Relaxed structures from a DFT study of Ga on Mg's site next to interstitial H in MgO (Fm-3m)

They can include metastable forms, forms that only their symmetry keeps from distorting, and reference structures, such as a clean host or a free molecule. Many lattices were held, and may come from another functional. Learned potentials proposed many of the starting structures, and made any amorphous part.

A supercell with the defect (1 Ga, 1 H, 79 Mg and 80 O atoms, charge +1, net moment 1 μB), relaxed in HSE06:
161
Lattice="4.2038 8.4076 -8.4076 8.4076 8.4076 4.2038 8.4076 -8.4076 4.2038" pbc="T T T"
Mg 6.31 8.345 -6.368
Mg 4.203 6.286 -6.307
O 6.311 6.289 -6.302
O 8.406 8.389 -6.295
O 8.42 2.106 -4.197
Mg 10.52 2.1 -4.198
O 12.623 2.097 -4.194
Mg 4.201 4.191 -4.2
O 6.31 4.192 -4.199
Mg 8.419 4.191 -4.199
O 10.523 4.197 -4.193
Mg 6.31 6.247 -4.2
O 4.208 6.289 -4.2
O 8.413 6.289 -4.198
Mg 10.53 6.287 -4.198
O 12.621 6.298 -4.197
Mg 8.48 8.345 -4.199
O 6.311 8.355 -4.199
O 10.528 8.392 -4.199
O 8.418 10.454 -4.199
Mg 10.538 10.495 -4.199
O 10.512 12.604 -4.199
Mg 14.718 4.246 -2.153
Mg 6.31 0.023 -2.081
O 8.412 0.008 -2.095
Mg 10.509 -0.006 -2.102
O 12.623 -0.019 -2.091
O 14.718 2.047 -2.103
O 2.103 2.099 -2.1
Mg 4.206 2.102 -2.097
O 6.308 2.105 -2.09
Mg 8.412 2.102 -2.095
O 10.521 2.098 -2.091
Mg 12.611 2.087 -2.104
O 4.204 4.197 -2.096
Mg 6.309 4.191 -2.091
O 8.414 4.197 -2.093
Mg 10.513 4.198 -2.098
O 12.641 4.194 -2.073
O 16.796 4.194 -2.073
O 6.309 6.289 -2.097
Mg 8.418 6.286 -2.091
O 10.518 6.297 -2.097
Mg 12.619 6.321 -2.096
O 14.718 6.339 -2.112
Mg 16.818 6.32 -2.094
O 8.405 8.389 -2.104
Mg 10.519 8.402 -2.093
O 12.615 8.416 -2.1
Mg 14.718 8.431 -2.115
Mg 8.418 10.494 -2.091
O 10.507 10.506 -2.103
Mg 12.616 10.51 -2.1
O 14.72 10.514 -2.105
Mg 16.822 10.51 -2.097
Mg 10.515 12.605 -2.096
O 12.614 12.605 -2.101
Mg 14.719 12.599 -2.104
Mg 6.31 8.345 -2.031
Mg 6.31 -2.092 0.012
O 8.407 -2.111 0.002
Mg 10.498 -2.121 0.003
Mg 12.549 -0.063 0.005
O 2.107 -0.016 -0.009
Mg 4.213 -0.006 -0.001
O 6.308 0.004 0.014
Mg 8.408 -0.005 0.006
O 10.501 -0.016 0.004
Ga 14.719 1.798 0.005
O 12.611 2.047 0.005
Mg 2.106 2.088 -0.019
O 4.202 2.098 0.012
Mg 6.31 2.1 0.01
O 8.41 2.099 0.008
Mg 10.491 2.089 0.004
H 14.718 3.5 0.005
Mg 4.209 4.198 0.004
O 6.304 4.197 0.015
Mg 8.411 4.198 0.008
O 10.516 4.196 0.004
Mg 12.56 4.246 0.004
Mg 16.875 4.246 0.005
O 14.717 4.532 0.004
Mg 6.309 6.287 0.02
O 8.411 6.298 0.006
Mg 10.507 6.315 0.004
O 12.601 6.339 0.004
O 16.834 6.339 0.006
Mg 18.929 6.316 0.005
Mg 14.718 6.466 0.005
Mg 8.415 8.4 0.012
O 10.504 8.412 0.002
Mg 12.599 8.431 0.004
Mg 16.837 8.431 0.005
O 18.932 8.412 0.007
O 14.718 8.453 0.005
Mg 10.508 10.509 0.004
O 12.609 10.514 0.003
Mg 14.718 10.518 0.005
O 10.504 12.605 -0.002
O 4.212 -4.211 2.105
Mg 6.313 -4.209 2.108
O 8.412 -4.21 2.106
Mg 10.511 -4.209 2.104
Mg 4.215 -2.122 2.101
O 6.312 -2.11 2.108
Mg 8.412 -2.109 2.106
O 10.512 -2.11 2.105
Mg 12.61 -2.122 2.112
Mg 6.317 -0.008 2.104
O 8.412 -0.006 2.107
Mg 10.507 -0.008 2.109
O 12.622 -0.019 2.1
O 14.718 2.046 2.112
Mg 4.215 2.088 2.101
O 6.305 2.097 2.114
Mg 8.412 2.096 2.107
O 10.519 2.097 2.099
Mg 12.61 2.087 2.112
Mg 6.314 4.198 2.108
O 8.412 4.197 2.106
Mg 10.51 4.198 2.105
O 12.639 4.194 2.082
O 16.795 4.194 2.083
O 6.307 6.297 2.112
Mg 8.412 6.299 2.107
O 10.517 6.297 2.101
Mg 12.617 6.321 2.104
O 14.717 6.34 2.121
Mg 16.817 6.321 2.105
O 18.917 6.297 2.106
O 8.412 8.402 2.107
Mg 10.512 8.403 2.102
O 12.614 8.416 2.108
Mg 14.717 4.246 2.162
Mg 8.413 -4.209 4.205
O 10.515 -4.211 4.21
Mg 10.514 -2.092 4.201
O 12.615 -2.11 4.213
Mg 8.416 -0.005 4.207
O 10.516 0.004 4.198
Mg 12.612 -0.006 4.213
O 14.718 -0.016 4.222
O 8.414 2.098 4.204
Mg 10.514 2.101 4.202
O 12.622 2.098 4.201
Mg 14.718 2.088 4.232
O 16.812 2.097 4.203
Mg 8.414 4.198 4.205
O 10.521 4.197 4.198
Mg 12.615 4.198 4.21
O 14.717 4.196 4.206
Mg 16.819 4.198 4.212
O 8.413 6.298 4.207
Mg 10.515 6.287 4.192
O 12.617 6.297 4.204
Mg 8.41 8.4 4.202
O 12.618 0.008 6.309
Mg 14.72 -0.005 6.315
O 14.722 2.099 6.312
Mg 16.82 2.096 6.31
